Q: What does MACE-MPA-0 (machine-learned potential) give for Y₃LuO₃S₃ (Pm)?
A: The ΔE_f is -2.8 eV/atom.

Task: estimate the PET-OMAD-S (machine-learned potential) result for a (112̄0) slab of B₂NP (R3m) (film 5.8 angstroms in thickness) (remark: doubtful: the cells may differ in a second way, such as a distortion that only some of them made, so their differences needn't come from the stated change).
Answer: E_surf 0.4 J/m²

Q: What does WC give for gallium incorporated on the tin sublattice (GaSn) (site 3 of 3) in ordered Ge₀.₆₂₅Sn₀.₃₇₅ (Pm) (16.7% Ga doping)?
A: The near-Fermi-level density of states (DOS, window half-width ≈ 0.4 eV) is 0.158 states/eV per atom.

Q: What does DFT (r2SCAN) give for Ag₂GeO₃ (silver metagermanate) (Pmmn) (remark: doubtful)?
A: The near-Fermi-level density of states (DOS, window half-width ≈ 0.4 eV) is 0.060 states/eV per atom.

Task: estimate the DFT (PBEsol) result for cobalt incorporated on the nickel sublattice (CoNi) in fluorite-type nickel disilicide (1 out of 8).
Answer: substitutional energy -0.7 eV

Task: estimate the AM05 result for the neutral germanium self-interstitial (Geᵢ) in Ge₂Sb₂Te₅ (GST-225) (Cm) (36-atom supercell, elemental reference states) (remark: doubtful: it includes the strain energy of another functional's geometry).
Answer: formation enthalpy -0.1 eV

Task: estimate the DFT (PBEsol) result for ordered Ge₀.₄Si₀.₆ (Cm).
Answer: unit cell dimension a 6.778 Å, cell length b 3.912 Å and lattice constant c 16.12 Å

Task: estimate the DFT (PBE) result for Pd₆SiGe₂ (P6̄).
Answer: near-Fermi-level density of states (DOS, window half-width ≈ 0.4 eV) 0.226 states/eV per atom

Task: estimate the DFT (PBEsol) result for a neutral Sn-on-Te antisite in SnTe2 (I41/amd) (24-atom cell, Te-rich).
Answer: formation enthalpy 0.0 eV

Task: estimate the DFT (LDA) result for Hf₂CN (R3̄m).
Answer: near-Fermi-level density of states (DOS, window half-width ≈ 0.2 eV) 0.219 states/eV per atom and Fermi velocity averaged over the Fermi surface 9.244 10⁵ m/s

Task: estimate the DFT (r2SCAN) result for CsRbPtCl₆ (F4̄3m).
Answer: ΔH_mix relative to Cs₂PtCl₆ (Fm3̄m) and Rb₂PtCl₆ (Fm3̄m) 3.309 meV per atom

Task: estimate the DFT (PBE) result for a 2D form of 1T-titanium ditelluride (P3̄m1) (4L).
Answer: near-Fermi-level density of states (DOS, window half-width ≈ 0.2 eV) 0.477 states/eV per atom